At the r2SCAN on HSE06 geometries level, a defect pair of Be substituting for Si and B substituting for C (Be_Si–B_C) in 4H-silicon carbide (4H polytype, charge -2, spin 1/2, on the hexagonal site of Si and the quasi-cubic site of C, about Cs symmetry, nucleus: B with 3 Si at 1.91 Å and 1 Be at 2.12 Å, part of the defect and with the most spin) shows a ¹¹B nuclear quadrupole coupling eQV_zz/h of 2.11 MHz and a site spin magnetisation (Voronoi-cell integration) of 0.494 electrons.

At the r2SCAN on HSE06 geometries level, a defect pair of a N-on-B antisite and Mg substituting for B (N_B–Mg_B) in h-boron nitride (space group P63/mmc) (at the measured lattice, charge 0, spin 1/2, about C1 symmetry, nucleus: B with 3 N at 1.43 to 1.47 Å, 2.45 Å from the atom with the most spin) shows a ¹¹B nuclear quadrupole coupling eQV_zz/h of 3.49 MHz and a site spin magnetisation (Voronoi-cell integration) of 0.007 electrons.